Calculated properties

SiH₃N(CH₃)₂* → N(CH₃)₂* + SiH₃* on Cl-precovered, Si-terminated TaSi₂(10-12) (7.9 Cl/nm²), 1.53 nm² cell by r²SCAN+rVV10//rev-vdW-DF2 (remark: the same calculation in rev-vdW-DF2 missed its lab check on clean surfaces' barriers; the layer has a lower arrangement that the search missed; the surface itself rearranges; the layer rearranges into a higher form than its reference, and a lower one may exist; may include a further rebuilding of the surface) -> TS energy shift, covered minus clean surface, gas-referenced 1.57 eV